First-principles data

Rh3Si5 (P21/c)
functional: DFT (r2SCAN)
volume: 15 Å³ per atom